DFT results

DFT (PBEsol) predicts that tetragonal Ag2ZnSn [I-4m2] has an E_f of 0.0 eV/atom.